Relaxed structures from a DFT study of Rh(C2H4)2(acac) adsorbed on Rh(211) precovered with 5.6 Al per nm²

They can include metastable forms and reference structures, such as a clean host or a free molecule. Learned potentials proposed many of the starting structures, and made any amorphous part.

A slab (Al10C9H15O2Rh121), relaxed in rev-vdW-DF2 with the first 60 atoms held:
157
Lattice="13.4753 0 0 -2.6951 13.2031 0 0 0 27.5" pbc="T T F"
Rh 6.738 0 6
Rh -0.27 1.32 6
Rh 6.199 2.641 6
Rh -0.808 3.961 6
Rh 5.66 5.281 6
Rh -1.347 6.601 6
Rh 5.121 7.922 6
Rh -1.887 9.242 6
Rh 4.582 10.562 6
Rh -2.426 11.883 6
Rh 2.156 0.44 6.778
Rh 8.624 1.76 6.778
Rh 1.617 3.081 6.778
Rh 8.085 4.401 6.778
Rh 1.078 5.721 6.778
Rh 7.546 7.042 6.778
Rh 0.539 8.362 6.778
Rh 7.007 9.682 6.778
Rh 0 11.002 6.778
Rh 6.468 12.323 6.778
Rh 11.05 0.88 7.556
Rh 4.043 2.2 7.556
Rh 10.511 3.521 7.556
Rh 3.504 4.841 7.556
Rh 9.972 6.161 7.556
Rh 2.965 7.482 7.556
Rh 9.433 8.802 7.556
Rh 2.426 10.122 7.556
Rh 8.894 11.443 7.556
Rh 1.887 12.763 7.556
Rh 0 0 8.334
Rh 6.468 1.32 8.334
Rh -0.539 2.641 8.334
Rh 5.929 3.961 8.334
Rh -1.078 5.281 8.334
Rh 5.39 6.601 8.334
Rh -1.617 7.922 8.334
Rh 4.851 9.242 8.334
Rh -2.156 10.562 8.334
Rh 4.312 11.883 8.334
Rh 8.894 0.44 9.112
Rh 1.887 1.76 9.112
Rh 8.355 3.081 9.112
Rh 1.347 4.401 9.112
Rh 7.816 5.721 9.112
Rh 0.808 7.042 9.112
Rh 7.277 8.362 9.112
Rh 0.27 9.682 9.112
Rh 6.738 11.002 9.112
Rh -0.269 12.323 9.112
Rh 4.312 0.88 9.89
Rh 10.78 2.2 9.89
Rh 3.773 3.521 9.89
Rh 10.241 4.841 9.89
Rh 3.234 6.161 9.89
Rh 9.702 7.482 9.89
Rh 2.695 8.802 9.89
Rh 9.163 10.122 9.89
Rh 2.156 11.443 9.89
Rh 8.624 12.763 9.89
Rh 6.727 0 10.596
Rh 13.191 1.326 10.602
Rh 6.189 2.638 10.596
Rh 12.647 3.962 10.614
Rh 5.648 5.278 10.594
Rh 12.11 6.591 10.616
Rh 5.111 7.922 10.592
Rh 11.574 9.236 10.598
Rh 4.571 10.562 10.595
Rh 11.036 11.882 10.587
Rh 1.59 3.068 11.444
Rh 1.048 5.715 11.438
Rh 7.523 7.043 11.447
Rh 0.508 8.364 11.441
Rh -0.029 10.999 11.449
Rh 2.127 0.431 11.453
Rh 8.603 1.759 11.456
Rh 8.066 4.396 11.453
Rh 6.982 9.677 11.452
Rh 6.438 12.318 11.453
Rh 11.036 0.882 12.195
Rh 4.025 2.195 12.198
Rh 10.492 3.534 12.231
Rh 3.498 4.839 12.189
Rh 9.953 6.157 12.231
Rh 2.971 7.484 12.182
Rh 9.42 8.788 12.218
Rh 2.408 10.121 12.197
Rh 8.875 11.438 12.188
Rh 1.872 12.762 12.197
Rh 6.46 1.317 12.941
Rh 5.919 3.955 12.935
Rh 5.386 6.605 12.935
Rh 4.844 9.243 12.935
Rh 11.308 10.572 12.922
Rh 4.3 11.88 12.936
Rh 10.772 13.195 12.928
Rh -0.537 2.644 12.967
Rh 12.393 5.265 13.01
Rh -1.615 7.925 12.953
Rh 8.854 0.423 13.84
Rh 8.301 3.057 13.833
Rh 1.348 4.397 13.773
Rh 7.757 5.724 13.785
Rh 0.823 7.039 13.76
Rh 7.236 8.352 13.847
Rh 6.69 10.99 13.834
Rh -0.307 12.311 13.842
Rh 1.846 1.751 13.852
Rh 0.232 9.671 13.852
Rh 4.302 0.874 14.51
Rh 10.783 2.165 14.509
Rh 3.763 3.516 14.51
Rh 3.231 6.164 14.503
Rh 2.695 8.8 14.506
Rh 9.138 10.13 14.506
Rh 2.149 11.439 14.51
Rh 8.604 12.745 14.5
Rh 9.694 7.5 14.55
Rh 10.262 4.834 14.72
Al 12.098 6.631 15.046
Al 11.439 9.27 15.039
Al 13.083 1.243 15.062
Al 6.07 2.61 15.081
Al 5.528 5.255 15.069
Al 5.01 7.9 15.086
Al 4.47 10.54 15.081
Al 10.936 11.86 15.08
Al 3.929 13.178 15.082
Al 12.544 3.89 15.151
H 8.825 4.083 15.716
C 9.319 4.499 16.723
H 7.842 6.11 16.727
O -0.274 4.346 16.77
O -0.893 7.103 16.771
H 2.259 3.333 16.877
H 0.916 9.063 16.889
Rh 10.491 6.234 17.061
H 9.677 3.657 17.325
C 8.568 5.556 17.334
C 0.764 4.7 17.455
C 0.231 7.152 17.471
C 1.735 3.632 17.815
C 1 6.042 17.804
C 0.662 8.529 17.832
H 1.211 2.736 18.176
H 10.638 8.651 18.224
H -0.168 9.088 18.291
H 8.322 5.49 18.401
H 1.903 6.241 18.381
H 2.483 3.963 18.544
C 10.062 7.769 18.519
H 1.537 8.538 18.493
H 8.986 7.935 18.601
C 10.692 6.689 19.157
H 11.758 6.722 19.395
H 10.113 5.98 19.754

A slab (Al10C9H15O2Rh121), relaxed in rev-vdW-DF2 with the first 60 atoms held:
157
Lattice="13.4753 0 0 -2.6951 13.2031 0 0 0 27.5" pbc="T T F"
Rh 6.738 0 6
Rh -0.27 1.32 6
Rh 6.199 2.641 6
Rh -0.808 3.961 6
Rh 5.66 5.281 6
Rh -1.347 6.601 6
Rh 5.121 7.922 6
Rh -1.887 9.242 6
Rh 4.582 10.562 6
Rh -2.426 11.883 6
Rh 2.156 0.44 6.778
Rh 8.624 1.76 6.778
Rh 1.617 3.081 6.778
Rh 8.085 4.401 6.778
Rh 1.078 5.721 6.778
Rh 7.546 7.042 6.778
Rh 0.539 8.362 6.778
Rh 7.007 9.682 6.778
Rh 0 11.002 6.778
Rh 6.468 12.323 6.778
Rh 11.05 0.88 7.556
Rh 4.043 2.2 7.556
Rh 10.511 3.521 7.556
Rh 3.504 4.841 7.556
Rh 9.972 6.161 7.556
Rh 2.965 7.482 7.556
Rh 9.433 8.802 7.556
Rh 2.426 10.122 7.556
Rh 8.894 11.443 7.556
Rh 1.887 12.763 7.556
Rh 0 0 8.334
Rh 6.468 1.32 8.334
Rh -0.539 2.641 8.334
Rh 5.929 3.961 8.334
Rh -1.078 5.281 8.334
Rh 5.39 6.601 8.334
Rh -1.617 7.922 8.334
Rh 4.851 9.242 8.334
Rh -2.156 10.562 8.334
Rh 4.312 11.883 8.334
Rh 8.894 0.44 9.112
Rh 1.887 1.76 9.112
Rh 8.355 3.081 9.112
Rh 1.347 4.401 9.112
Rh 7.816 5.721 9.112
Rh 0.808 7.042 9.112
Rh 7.277 8.362 9.112
Rh 0.27 9.682 9.112
Rh 6.738 11.002 9.112
Rh -0.269 12.323 9.112
Rh 4.312 0.88 9.89
Rh 10.78 2.2 9.89
Rh 3.773 3.521 9.89
Rh 10.241 4.841 9.89
Rh 3.234 6.161 9.89
Rh 9.702 7.482 9.89
Rh 2.695 8.802 9.89
Rh 9.163 10.122 9.89
Rh 2.156 11.443 9.89
Rh 8.624 12.763 9.89
Rh 6.73 -0.001 10.594
Rh 13.194 1.315 10.597
Rh 6.188 2.639 10.596
Rh 12.654 3.964 10.598
Rh 5.65 5.279 10.595
Rh 12.112 6.607 10.603
Rh 5.113 7.921 10.594
Rh 11.572 9.24 10.611
Rh 4.577 10.563 10.592
Rh 11.036 11.873 10.604
Rh 2.13 0.434 11.449
Rh 8.6 1.756 11.455
Rh 1.587 3.074 11.46
Rh 8.059 4.396 11.456
Rh 1.053 5.717 11.451
Rh 7.521 7.037 11.457
Rh 0.512 8.357 11.456
Rh 6.984 9.678 11.456
Rh -0.028 11 11.455
Rh 6.447 12.318 11.456
Rh 11.04 0.874 12.198
Rh 4.027 2.197 12.196
Rh 10.498 3.522 12.196
Rh 3.488 4.837 12.195
Rh 9.952 6.175 12.226
Rh 2.951 7.48 12.193
Rh 9.417 8.802 12.215
Rh 2.431 10.126 12.183
Rh 8.881 11.415 12.239
Rh 1.879 12.762 12.193
Rh 13.47 0.003 12.928
Rh 6.461 1.319 12.937
Rh 12.928 2.64 12.937
Rh 5.917 3.954 12.938
Rh 12.393 5.277 12.929
Rh 5.373 6.593 12.938
Rh 4.84 9.243 12.938
Rh 4.307 11.887 12.939
Rh 11.854 7.923 12.975
Rh 11.317 10.563 12.975
Rh 8.865 0.437 13.84
Rh 1.853 1.748 13.844
Rh 8.323 3.069 13.841
Rh 1.311 4.393 13.844
Rh 7.757 5.691 13.84
Rh 0.781 7.032 13.85
Rh 7.195 8.345 13.812
Rh 0.299 9.689 13.813
Rh 6.679 11.003 13.839
Rh -0.289 12.322 13.84
Rh 4.314 0.88 14.51
Rh 10.778 2.201 14.51
Rh 3.767 3.517 14.508
Rh 10.252 4.838 14.506
Rh 3.223 6.157 14.508
Rh 9.637 7.452 14.541
Rh 2.698 8.801 14.508
Rh 2.167 11.448 14.51
Rh 8.637 12.773 14.508
Rh 9.109 10.123 14.591
Al 13.102 1.31 15.081
Al 6.093 2.621 15.081
Al 12.563 3.939 15.083
Al 5.539 5.256 15.088
Al 12.055 6.575 15.078
Al 4.998 7.892 15.09
Al -1.763 9.276 15.06
Al 4.474 10.538 15.091
Al 10.992 11.895 15.074
Al 3.948 13.186 15.084
O 11.587 7.895 16.513
O 11.11 10.539 16.536
C 10.11 7.651 16.553
C 9.28 8.845 16.575
C 9.658 10.236 16.609
H 8.264 8.655 16.932
H 0.945 7.634 17.015
H -0.193 11.898 17.136
H 10.31 5.635 17.321
H 9.113 12.2 17.348
H 8.698 6.355 17.51
C 9.776 6.57 17.549
H 7.881 10.941 17.575
H 1.306 10.976 17.643
C 8.961 11.138 17.594
Rh -0.917 9.408 17.699
C 0.248 11.177 17.832
C 0.848 8.254 17.914
H 1.719 8.883 18.117
H 10.039 6.896 18.573
H 9.342 10.95 18.616
H -0.697 7.051 18.848
C -0.057 7.935 18.939
C -0.346 10.904 19.074
H -1.255 11.431 19.381
H 0.254 10.505 19.896
H 0.103 8.289 19.959

A slab (Al10C9H15O2Rh121), relaxed in rev-vdW-DF2 with the first 60 atoms held:
157
Lattice="13.4753 0 0 -2.6951 13.2031 0 0 0 27.5" pbc="T T F"
Rh 6.738 0 6
Rh -0.27 1.32 6
Rh 6.199 2.641 6
Rh -0.808 3.961 6
Rh 5.66 5.281 6
Rh -1.347 6.601 6
Rh 5.121 7.922 6
Rh -1.887 9.242 6
Rh 4.582 10.562 6
Rh -2.426 11.883 6
Rh 2.156 0.44 6.778
Rh 8.624 1.76 6.778
Rh 1.617 3.081 6.778
Rh 8.085 4.401 6.778
Rh 1.078 5.721 6.778
Rh 7.546 7.042 6.778
Rh 0.539 8.362 6.778
Rh 7.007 9.682 6.778
Rh 0 11.002 6.778
Rh 6.468 12.323 6.778
Rh 11.05 0.88 7.556
Rh 4.043 2.2 7.556
Rh 10.511 3.521 7.556
Rh 3.504 4.841 7.556
Rh 9.972 6.161 7.556
Rh 2.965 7.482 7.556
Rh 9.433 8.802 7.556
Rh 2.426 10.122 7.556
Rh 8.894 11.443 7.556
Rh 1.887 12.763 7.556
Rh 0 0 8.334
Rh 6.468 1.32 8.334
Rh -0.539 2.641 8.334
Rh 5.929 3.961 8.334
Rh -1.078 5.281 8.334
Rh 5.39 6.601 8.334
Rh -1.617 7.922 8.334
Rh 4.851 9.242 8.334
Rh -2.156 10.562 8.334
Rh 4.312 11.883 8.334
Rh 8.894 0.44 9.112
Rh 1.887 1.76 9.112
Rh 8.355 3.081 9.112
Rh 1.347 4.401 9.112
Rh 7.816 5.721 9.112
Rh 0.808 7.042 9.112
Rh 7.277 8.362 9.112
Rh 0.27 9.682 9.112
Rh 6.738 11.002 9.112
Rh -0.269 12.323 9.112
Rh 4.312 0.88 9.89
Rh 10.78 2.2 9.89
Rh 3.773 3.521 9.89
Rh 10.241 4.841 9.89
Rh 3.234 6.161 9.89
Rh 9.702 7.482 9.89
Rh 2.695 8.802 9.89
Rh 9.163 10.122 9.89
Rh 2.156 11.443 9.89
Rh 8.624 12.763 9.89
Rh 13.196 1.318 10.593
Rh 6.185 2.63 10.606
Rh 12.656 3.959 10.594
Rh 5.645 5.287 10.6
Rh 12.118 6.599 10.595
Rh 5.101 7.926 10.613
Rh 11.58 9.239 10.594
Rh 4.564 10.555 10.621
Rh 11.041 11.881 10.593
Rh 4.027 13.197 10.607
Rh 2.138 0.436 11.45
Rh 8.598 1.759 11.444
Rh 7.519 7.031 11.447
Rh 6.976 9.671 11.446
Rh 6.441 12.319 11.437
Rh 1.592 3.074 11.454
Rh 8.056 4.394 11.453
Rh 1.051 5.713 11.454
Rh 0.518 8.355 11.454
Rh -0.021 10.995 11.454
Rh 11.046 0.88 12.188
Rh 4.031 2.187 12.214
Rh 10.493 3.517 12.196
Rh 3.491 4.836 12.194
Rh 9.953 6.155 12.198
Rh 2.952 7.486 12.214
Rh 9.427 8.798 12.19
Rh 2.419 10.117 12.229
Rh 8.897 11.443 12.183
Rh 1.876 12.758 12.215
Rh 0 0 12.934
Rh 12.928 2.637 12.936
Rh 5.92 3.958 12.929
Rh 12.385 5.273 12.934
Rh 11.848 7.915 12.933
Rh 11.314 10.559 12.934
Rh 6.468 1.314 12.96
Rh 5.385 6.604 12.957
Rh 4.854 9.235 13.016
Rh 4.311 11.895 12.974
Rh 8.89 0.439 13.794
Rh 1.854 1.748 13.827
Rh 8.32 3.067 13.848
Rh 1.301 4.382 13.845
Rh 0.756 7.017 13.836
Rh 7.269 8.36 13.805
Rh 0.219 9.665 13.834
Rh 6.751 11.009 13.771
Rh -0.311 12.311 13.822
Rh 7.775 5.714 13.851
Rh 10.781 2.197 14.506
Rh 3.753 3.521 14.503
Rh 10.232 4.834 14.508
Rh 3.212 6.145 14.475
Rh 9.695 7.479 14.508
Rh 9.161 10.123 14.501
Rh 2.123 11.419 14.498
Rh 8.629 12.763 14.5
Rh 4.295 0.851 14.614
Rh 2.642 8.774 14.571
Al 13.1 1.298 15.082
Al 6.067 2.645 15.052
Al 12.556 3.937 15.083
Al 5.532 5.233 15.074
Al 12.002 6.571 15.072
Al 11.467 9.217 15.073
Al 4.546 10.598 15.072
Al 10.938 11.857 15.08
Al 6.693 0.021 15.151
Al 5.102 7.863 15.165
C 3.812 0.426 16.646
H 0.438 12.764 16.646
C 3.043 8.499 16.721
O 4.925 10.105 16.756
H 3.235 1.347 16.856
H 2.819 7.432 16.881
H 6.19 12.816 16.901
C 4.521 8.751 16.974
Rh 3.566 11.899 17.089
H 0.569 7.653 17.178
C 1.968 9.309 17.277
H 7.837 1.044 17.35
C 5.281 13.159 17.41
O 2 10.554 17.527
C 4.961 0.233 17.58
H -0.156 9.244 17.615
C 0.721 8.591 17.728
H 5.5 1.177 17.777
C 5.029 8.266 18.316
H 6.121 8.382 18.375
H 4.781 7.205 18.471
H 1.918 13.014 18.546
C 4.869 12.492 18.606
H 0.832 8.358 18.801
H 5.431 11.62 18.949
H 4.571 8.852 19.134
H 4.346 13.051 19.387

A slab (Al10C9H15O2Rh121), relaxed in rev-vdW-DF2 with the first 60 atoms held:
157
Lattice="13.4753 0 0 -2.6951 13.2031 0 0 0 27.5" pbc="T T F"
Rh 6.738 0 6
Rh -0.27 1.32 6
Rh 6.199 2.641 6
Rh -0.808 3.961 6
Rh 5.66 5.281 6
Rh -1.347 6.601 6
Rh 5.121 7.922 6
Rh -1.887 9.242 6
Rh 4.582 10.562 6
Rh -2.426 11.883 6
Rh 2.156 0.44 6.778
Rh 8.624 1.76 6.778
Rh 1.617 3.081 6.778
Rh 8.085 4.401 6.778
Rh 1.078 5.721 6.778
Rh 7.546 7.042 6.778
Rh 0.539 8.362 6.778
Rh 7.007 9.682 6.778
Rh 0 11.002 6.778
Rh 6.468 12.323 6.778
Rh 11.05 0.88 7.556
Rh 4.043 2.2 7.556
Rh 10.511 3.521 7.556
Rh 3.504 4.841 7.556
Rh 9.972 6.161 7.556
Rh 2.965 7.482 7.556
Rh 9.433 8.802 7.556
Rh 2.426 10.122 7.556
Rh 8.894 11.443 7.556
Rh 1.887 12.763 7.556
Rh 0 0 8.334
Rh 6.468 1.32 8.334
Rh -0.539 2.641 8.334
Rh 5.929 3.961 8.334
Rh -1.078 5.281 8.334
Rh 5.39 6.601 8.334
Rh -1.617 7.922 8.334
Rh 4.851 9.242 8.334
Rh -2.156 10.562 8.334
Rh 4.312 11.883 8.334
Rh 8.894 0.44 9.112
Rh 1.887 1.76 9.112
Rh 8.355 3.081 9.112
Rh 1.347 4.401 9.112
Rh 7.816 5.721 9.112
Rh 0.808 7.042 9.112
Rh 7.277 8.362 9.112
Rh 0.27 9.682 9.112
Rh 6.738 11.002 9.112
Rh -0.269 12.323 9.112
Rh 4.312 0.88 9.89
Rh 10.78 2.2 9.89
Rh 3.773 3.521 9.89
Rh 10.241 4.841 9.89
Rh 3.234 6.161 9.89
Rh 9.702 7.482 9.89
Rh 2.695 8.802 9.89
Rh 9.163 10.122 9.89
Rh 2.156 11.443 9.89
Rh 8.624 12.763 9.89
Rh 13.189 1.311 10.613
Rh 6.189 2.64 10.594
Rh 12.653 3.957 10.596
Rh 5.648 5.28 10.596
Rh 12.114 6.602 10.589
Rh 5.109 7.921 10.596
Rh 11.573 9.249 10.605
Rh 4.571 10.561 10.596
Rh 11.031 11.883 10.611
Rh 4.03 13.201 10.595
Rh 2.124 0.432 11.441
Rh 1.588 3.084 11.44
Rh -0.028 10.99 11.449
Rh 8.601 1.758 11.455
Rh 8.059 4.396 11.454
Rh 1.048 5.719 11.454
Rh 7.516 7.037 11.454
Rh 0.51 8.354 11.452
Rh 6.982 9.677 11.455
Rh 6.446 12.32 11.454
Rh 11.038 0.879 12.223
Rh 4.046 2.203 12.184
Rh 10.496 3.512 12.212
Rh 3.483 4.84 12.198
Rh 9.953 6.157 12.192
Rh 2.947 7.48 12.198
Rh 9.419 8.802 12.194
Rh 2.408 10.117 12.198
Rh 8.884 11.445 12.206
Rh 1.879 12.761 12.193
Rh 6.464 1.322 12.935
Rh -0.538 2.653 12.942
Rh 5.922 3.961 12.937
Rh 12.384 5.289 12.928
Rh 5.375 6.599 12.935
Rh 11.85 7.914 12.927
Rh 4.841 9.239 12.938
Rh 4.305 11.879 12.935
Rh -2.155 10.573 12.984
Rh -2.682 13.19 13.009
Rh 8.847 0.433 13.828
Rh 1.898 1.764 13.759
Rh 8.316 3.071 13.845
Rh 7.767 5.712 13.836
Rh 0.77 7.032 13.845
Rh 7.227 8.347 13.847
Rh 6.699 10.996 13.831
Rh -0.27 12.322 13.782
Rh 1.306 4.388 13.858
Rh 0.231 9.672 13.851
Rh 4.311 0.882 14.506
Rh 3.772 3.521 14.509
Rh 10.214 4.849 14.507
Rh 3.227 6.16 14.512
Rh 9.679 7.471 14.505
Rh 2.685 8.799 14.511
Rh 9.126 10.102 14.492
Rh 2.147 11.438 14.509
Rh 10.777 2.197 14.56
Rh 8.604 12.769 14.572
Al 13.125 1.356 15.027
Al 11.448 9.173 15.048
Al 6.09 2.619 15.084
Al 12.507 3.987 15.053
Al 5.548 5.26 15.081
Al 12.01 6.584 15.08
Al 5.004 7.899 15.083
Al 4.462 10.537 15.078
Al 3.913 13.175 15.072
Al 10.837 11.821 15.173
H 7.255 11.709 16.54
H 8.951 0.798 16.647
H 2.209 3.148 16.665
O 0.231 1.261 16.758
O -1.851 11.712 16.8
Rh 11.58 0.603 17.114
H 0.601 10.635 17.117
C 1.375 1.362 17.422
C 7.395 12.325 17.436
C 9.524 0.412 17.497
C -0.855 12.104 17.526
C 1.87 2.742 17.651
C 2.108 0.251 17.818
H 1.066 3.41 17.993
C 0.059 11.028 18.004
H 2.718 2.772 18.345
H 7.633 11.765 18.345
H 3.012 0.45 18.393
H -0.523 10.188 18.414
H 9.266 0.855 18.464
H 12.397 2.691 18.57
H 0.788 11.383 18.741
C 11.628 1.948 18.793
H 10.647 2.369 19.02
C 11.986 0.654 19.215
H 13.035 0.38 19.366
H 11.272 0.046 19.777
